DFT results

At the r2SCAN meta-GGA level, Hf6C (P-31m) shows an elongation of the equilibrium shape of 1.18, a flatness of the equilibrium shape of 1, a share of the equilibrium shape on its main form of face of 41 %, a mean surface energy of the equilibrium shape of 1.99 J/m², a formation energy of a 5 nm particle of 0.036 eV per atom and a sphericity of the equilibrium shape of 0.95.